Computed values

[r2SCAN] CuMnSn2Se5 in Cmc21: calculated band gap = 0.0 eV